Calculated properties

Formula & Symmetry & Theory & ΔH$_f$ [eV atom⁻¹] \\
\hline
Cs3CuNiO5 & C2/m & DFT-r2SCAN & -1.2 \\
tetragonal YNbO4 & I41/a & DFT-PBE & -3.2 \\
TiAg$_2$TeO$_6$ & R3, no. 146 & DFT-PBE & -1.3 \\
Zn$_2$Be$_{15}$Sc$_2$ & R$\bar{3}$m, no. 166 & DFT-PBE & -0.1 \\